First-principles data

| crystal | symmetry | method | mean atomic volume [Å³/atom] |
|---|---|---|---|
| WMoN | I-4m2 | SevenNet-l3i5 (machine-learned potential) | 12.2 |